DFT (r2SCAN) run on Na2BaUOS4 [P4/m] finished: theoretical energy gap = 0.60 eV